r2SCAN+U run on Ba2 F6 Fe1 [I4/mmm] finished: mass per unit volume = 5.34 g/cm3, E_hull (compound itself excluded from the hull) = 6 meV per atom
DFT-r2SCAN run on Ba2 Cl1 Ga1 O3 [P4/nmm] finished: magnetic moment = 0.00 μB/atom
DFT-r2SCAN run on Ca3 Mn4 O14 Sr3 [Cm] finished: largest site-resolved magnetic moment = 2.40 μ_B, J_s = 0.00 T, energy gain of the FM state over the most stable alternative spin configuration = -62 meV per magnetic atom
r2SCAN+U run on Cl2 F4 Rb3 Ti1 [P4/mmm] finished: largest site-resolved magnetic moment = 0.70 μ_B, J_s = 0.00 T, energy gain of the FM state over the most stable alternative spin configuration = -25 meV per magnetic atom